Computed values

W2Mo2S3Se5 (Pm) was studied in DFT-LDA, where its directional harmonic mean hole mass ⟨1/mh*⟩⁻¹ equals 0.854 m0.